Calculated properties

When CH2CHCH(ads) → CH2CHC(ads) + H(ads) on the Ir(111) surface is calculated with optB88-vdW//rev-vdW-DF2 (remark: the same calculation in rev-vdW-DF2 missed its lab check), the activation barrier from the adsorbed reactant is 0.38 eV. We ran r2SCAN+rVV10//rev-vdW-DF2 on CH3C(CH2)NCCHN* dissociation to CH3C(CH)NCCHN* + H* on the CoSi(100) surface exposing both Co and Si (remark: the same calculation in rev-vdW-DF2 missed its lab check; the slab's lower magnetic state isn't used) and found that its activation barrier from the adsorbed reactant is 0.78 eV. We ran r2SCAN+rVV10//rev-vdW-DF2 on CH3CH* dissociation into CH3C* + H* on ScSi(010) (Sc/Si termination, c < a < b setting) (remark: the same calculation in rev-vdW-DF2 missed its lab check) and found that its activation barrier from the adsorbed reactant is 0.90 eV. When the elementary step *SiF2I → *SiF2 + *I on the Ni/Si-terminated (010) facet of NiSi in the cell setting with b < a < c is calculated with optB88-vdW//rev-vdW-DF2 (remark: the same calculation in rev-vdW-DF2 missed its lab check), the activation barrier from the adsorbed reactant is 0.22 eV. We ran r2SCAN+rVV10//rev-vdW-DF2 on the splitting of surface-bound SiH2I2 into adsorbed SiH2I and one iodine adatom on the silicon-terminated (112) face of tetragonal MoSi2 precovered with 12.1 oxygen atoms per square nanometer (1.24 nm² of surface per periodic cell) (remark: the same calculation in rev-vdW-DF2 missed its lab check on clean surfaces' barriers; the surface itself rearranges; the layer has a lower arrangement that the search missed; the barrier may be too high, as the path starts above the reactants' lowest state; the layer rearranges into a higher form than its reference, and a lower one may exist; may include a further rebuilding of the surface) and found that its activation barrier from the adsorbed reactant is 3.40 eV and its reverse activation barrier from the separately adsorbed products is 3.56 eV. When the reaction CH3N(CH3)CH2CH2NCH3* → CH3N(CH3)CH2CHNCH3* + H* on Si-terminated CoSi2(111) is calculated with rev-vdW-DF2 (remark: this method missed its lab check), the activation barrier from the adsorbed reactant is 1.02 eV. We ran r2SCAN+rVV10//rev-vdW-DF2 on the reaction CH3C(C)C(CH)CH3* → CH3C(C)C(C)CH3* + H* on Ru(0001) (remark: the same calculation in rev-vdW-DF2 missed its lab check) and found that its activation barrier from the adsorbed reactant is 0.31 eV. When F loss from SiCl2F* to give SiCl2* and F* on Si-terminated C49-TiSi2(021) (a axis shortest, b axis longest) is calculated with RPBE//rev-vdW-DF2, the activation barrier from the adsorbed reactant is 0.84 eV. We ran rev-vdW-DF2 on SiFN(CH3)2* dissociation to SiN(CH3)2* + F* on Si-terminated PtSi(011) (cell axes ordered b < a < c) (remark: this method missed its lab check) and found that its activation barrier from the adsorbed reactant is 0.86 eV. We ran RPBE//rev-vdW-DF2 on the reaction Mo(HN(CH3)2)N* → MoN* + HN(CH3)2* on Mo/N-terminated β-Mo2N(001) (remark: the program warned about an electronic state) and found that its activation barrier from the adsorbed reactant is 1.07 eV. We ran r2SCAN+rVV10//rev-vdW-DF2 on the elementary step Co(CO)2* → Co(CO)* + CO* on CoAl(110) with mixed Al/Co termination (remark: the same calculation in rev-vdW-DF2 missed its lab check; the energy of spin polarization is rev-vdW-DF2's; the slab's lower magnetic state isn't used) and found that its activation barrier from the adsorbed reactant is 0.49 eV. When Ti(NH3)* dissociation to Ti(NH2)* + H* on the TiN(100) surface exposing both N and Ti is calculated with RPBE//rev-vdW-DF2 (remark: the barrier may be too low, as DFT didn't follow the whole path), the activation barrier from the adsorbed reactant is 0.45 eV.